Calculated properties

L-antimony(III) oxide fluoride by r2SCAN+rVV10 → principal EFG component V$_{zz}$ at the Sb site -38.1 ×10²¹ V/m², η$_{Q}$(Sb) 0.16, unsigned quadrupole coupling constant (QCC) of Sb 501 MHz, highest pure quadrupole resonance frequency of antimony 149 MHz, principal EFG component V$_{zz}$ at the O site -7.14 ×10²¹ V/m², η$_{Q}$(O) 0.32
Rb$_{2}$CdO$_{2}$ (rubidium cadmium oxide) (space group Pbcn, no. 60) by r2SCAN → principal EFG component V$_{zz}$ at the Rb site 8.49 ×10²¹ V/m², η$_{Q}$(Rb) 0.49, unsigned quadrupole coupling constant (QCC) of Rb 27.4 MHz, highest pure quadrupole resonance frequency of rubidium 14.2 MHz, principal EFG component V$_{zz}$ at the Cd site -12.8 ×10²¹ V/m², η$_{Q}$(Cd) 0.65
C14H13AgN2O10 (space group P-1) by r2SCAN+rVV10 → principal EFG component V$_{zz}$ at the Ag site -13.1 ×10²¹ V/m², η$_{Q}$(Ag) 0.94
AgCu$_{3}$O$_{4}$ (silver copper oxide) (space group P4$_{2}$/m, no. 84) by r2SCAN+U → principal EFG component V$_{zz}$ at the Ag site 8.41 ×10²¹ V/m², η$_{Q}$(Ag) 0.00, principal EFG component V$_{zz}$ at the O site 4.01 ×10²¹ V/m², η$_{Q}$(O) 0.67, unsigned quadrupole coupling constant (QCC) of O 2.48 MHz, highest pure quadrupole resonance frequency of oxygen 0.693 MHz
Pa$_{9}$O$_{2}$N$_{14}$ (space group P$\bar{3}$, no. 147) by r2SCAN → principal EFG component V$_{zz}$ at the O site 0.61 ×10²¹ V/m², η$_{Q}$(O) 0.00, unsigned quadrupole coupling constant (QCC) of O 0.378 MHz, highest pure quadrupole resonance frequency of oxygen 0.114 MHz
C$_{14}$H$_{13}$NO$_{6}$Zn (space group P$\bar{1}$, no. 2) by r2SCAN+rVV10 → principal EFG component V$_{zz}$ at the N site -5.31 ×10²¹ V/m², η$_{Q}$(N) 0.11, unsigned quadrupole coupling constant (QCC) of N 2.63 MHz, highest pure quadrupole resonance frequency of nitrogen 2.04 MHz, principal EFG component V$_{zz}$ at the Zn site -3.26 ×10²¹ V/m², η$_{Q}$(Zn) 0.88
BaLaAg3 (space group Cmcm) by r2SCAN → principal EFG component V$_{zz}$ at the Ba site 2.78 ×10²¹ V/m², η$_{Q}$(Ba) 0.44, unsigned quadrupole coupling constant (QCC) of Ba 15.9 MHz, highest pure quadrupole resonance frequency of barium 8.18 MHz, principal EFG component V$_{zz}$ at the La site -1.05 ×10²¹ V/m², η$_{Q}$(La) 0.05
Ti-V-Ir compound Ti$_{3}$VIr$_{2}$ (space group P$\bar{3}$m1, no. 164) by r2SCAN → principal EFG component V$_{zz}$ at the V site -0.21 ×10²¹ V/m², η$_{Q}$(V) 0.00, unsigned quadrupole coupling constant (QCC) of V 0.269 MHz, highest pure quadrupole resonance frequency of vanadium 0.058 MHz
CsTl$_{2}$SF (space group P2$_{1}$/m, no. 11) by r2SCAN+rVV10 → principal EFG component V$_{zz}$ at the Cs site -2.69 ×10²¹ V/m², η$_{Q}$(Cs) 0.12, unsigned quadrupole coupling constant (QCC) of Cs 0.223 MHz, highest pure quadrupole resonance frequency of cesium 0.048 MHz, principal EFG component V$_{zz}$ at the S site -2.94 ×10²¹ V/m², η$_{Q}$(S) 0.60
Sc-Ni-Al compound Sc$_{6}$NiAl$_{2}$ (space group P$\bar{6}$2m, no. 189) by r2SCAN → principal EFG component V$_{zz}$ at the Ni site 8.15 ×10²¹ V/m², η$_{Q}$(Ni) 0.00, unsigned quadrupole coupling constant (QCC) of Ni 31.9 MHz, highest pure quadrupole resonance frequency of nickel 16.0 MHz, principal EFG component V$_{zz}$ at the Al site 3.30 ×10²¹ V/m², η$_{Q}$(Al) 0.00
Ag3Zn4F12 (space group Im-3) by r2SCAN → principal EFG component V$_{zz}$ at the F site -7.14 ×10²¹ V/m², η$_{Q}$(F) 0.81
ScRuSbO$_{6}$ (space group P4$_{2}$nm, no. 102) by r2SCAN → principal EFG component V$_{zz}$ at the Sc site 2.49 ×10²¹ V/m², η$_{Q}$(Sc) 0.13, unsigned quadrupole coupling constant (QCC) of Sc 13.2 MHz, highest pure quadrupole resonance frequency of scandium 2.83 MHz, principal EFG component V$_{zz}$ at the Ru site 17.8 ×10²¹ V/m², η$_{Q}$(Ru) 0.19
Ti-Fe-Ga compound Ti$_{5}$Fe$_{4}$Ga (space group P4/mmm, no. 123) by r2SCAN → principal EFG component V$_{zz}$ at the Ga site -2.91 ×10²¹ V/m², η$_{Q}$(Ga) 0.00, unsigned quadrupole coupling constant (QCC) of Ga 12.0 MHz, highest pure quadrupole resonance frequency of gallium 6.02 MHz
FeTe (space group Cmme) by r2SCAN+rVV10 → principal EFG component V$_{zz}$ at the Fe site -3.45 ×10²¹ V/m², η$_{Q}$(Fe) 0.37, principal EFG component V$_{zz}$ at the Te site -3.20 ×10²¹ V/m², η$_{Q}$(Te) 0.34
Cu$_{6}$OF$_{11}$ (space group P1, no. 1) by r2SCAN → principal EFG component V$_{zz}$ at the O site -17.3 ×10²¹ V/m², η$_{Q}$(O) 0.39, unsigned quadrupole coupling constant (QCC) of O 10.7 MHz, highest pure quadrupole resonance frequency of oxygen 3.12 MHz
K6HgBr8 (space group R-3) by r2SCAN+rVV10 → principal EFG component V$_{zz}$ at the K site -0.70 ×10²¹ V/m², η$_{Q}$(K) 0.70, unsigned quadrupole coupling constant (QCC) of K 1.02 MHz, highest pure quadrupole resonance frequency of potassium 0.552 MHz